[rev-vdW-DF2] Si(100)-2×1 saturated with one NH2 and one H per dimer (NH2 groups aligned on one side of the row), band of the Hf-N stretch of NH bonded to Hf and Si (mixed with the skeletal bend at Si bonded to N and three Si; one mode per cell) at the reacting site after the step N-H* + HfCl4 → N-HfCl3* + HCl, 1.2 nm² per periodic cell (remark: not checked against measurements; the product may have lower forms): I_IR per cell (E ⊥ surface) = 0.1 km/mol